HISS run on rhombohedral Cs2K2HgSb2 [R-3m, no. 166], (11-20) face, 12.2 Å thick finished: ionization potential (IP) = 3.1 eV
DFT-HSE06 run on orthorhombic HfTa3Si2 [Fmm2, no. 42], v_Hf^× center, 36-atom cell, chemical potentials of the pure elements (remark: doubtful: it includes the strain energy of another functional's geometry) finished: defect formation energy = 3.7 eV
GAM run on tetragonal V3Cu2 [I4/mmm, no. 139], (001) face, 13.7 Å thick (remark: doubtful: it includes the strain energy of another functional's geometry) finished: surface energy per unit area = 1.9 J/m^2
DFT-PBEsol run on tetragonal strontium metatantalate (SrTa2O6) [P4/mmm, no. 123], v_Ta^× center, 36 atoms per supercell finished: net magnetic moment of the simulation cell (spin only) = 1 μB, largest atomic spin magnetic moment = 0.267 μB